Simulation summary

bare a-HfO2, reaction Hf* + ZrCl4(g) → [1 Zr in Hf's place]* + HfCl4(g) at a top Hf atom (originally bonded to 5 O), 1.19 nm² slab cell | r²SCAN+rVV10 (remark: not checked against measurements; one patch of a glass that a learned potential made) | ΔE_conv 0.01 eV
bare bixbyite In2O3(111), reaction In* + WF6(g) → [1 W in In's place, with 3 F adsorbed]* + InF3(g) at a top In atom (originally bonded to 5 O), 1.78 nm² cell | ωB97M-V//r²SCAN+rVV10 (remark: not checked against measurements) | ΔE_conv -0.72 eV
clean MgO(100), reaction Mg* + TaCl5(g) → [1 Ta in Mg's place, with 3 Cl adsorbed]* + MgCl2(g) at a top Mg atom (originally bonded to 5 O), 1.41 nm² slab cell | rev-vdW-DF2//r²SCAN+rVV10 (remark: not checked against measurements) | ΔE_conv -1.38 eV
clean β-Ga2O3(010), reaction Ga* + GeCl4(g) → [1 Ge in Ga's place, with 1 Cl adsorbed]* + GaCl3(g) at a top Ga atom (originally bonded to 3 O), 1.37 nm² slab cell | r²SCAN+rVV10 (remark: not checked against measurements; the surface is metastable, as it has a lower form) | ΔE_conv -1.42 eV
clean α-Al2O3(0001), reaction Al* + NbF5(g) → [1 Nb in Al's place, with 2 F adsorbed]* + AlF3(g) at a top Al atom (originally bonded to 3 O), 1.37 nm² slab cell | r²SCAN+rVV10 (remark: not checked against measurements) | ΔE_conv -1.76 eV
clean bixbyite Y2O3(111), reaction Y* + Ga(CH3)3(g) → [1 Ga in Y's place]* + Y(CH3)3(g) at a top Y atom (originally bonded to 5 O), 1.94 nm² slab cell | ωB97M-V//r²SCAN+rVV10 (remark: not checked against measurements) | ΔE_conv 5.80 eV
bare r-TiO2(110) (r = rutile), reaction Ti* + NbF5(g) → [1 Nb in Ti's place, with 1 F adsorbed]* + TiF4(g) at a top Ti atom (originally bonded to 5 O), 1.15 nm² slab cell | r²SCAN+rVV10 (remark: not checked against measurements; sensitive to the slab's thickness) | ΔE_conv -0.92 eV
clean Cu2O(111), reaction Cu* + TiCl4(g) → [1 Ti in Cu's place, with 3 Cl adsorbed]* + CuCl(g) at a top Cu atom (originally bonded to 1 O), 1.24 nm² slab cell | r²SCAN+rVV10 (remark: not checked against measurements; a state may be metastable) | ΔE_conv -1.16 eV
clean m-ZrO2(-111), reaction Zr* + 2 BCl3(g) → [2 B in Zr's place, with 2 Cl adsorbed]* + ZrCl4(g) at a top Zr atom (originally bonded to 6 O), 1.33 nm² slab cell | HSE06-D3(BJ)//r²SCAN+rVV10 (remark: not checked against measurements) | ΔE_conv -4.89 eV
clean CoO(100), reaction Co* + Al(CH3)3(g) → [1 Al in Co's place, with 1 CH3 adsorbed]* + Co(CH3)2(g) at a top Co atom (originally bonded to 5 O), 1.42 nm² slab cell | rev-vdW-DF2//r²SCAN+rVV10 (remark: not checked against measurements; its electronic state is in doubt) | ΔE_conv -0.24 eV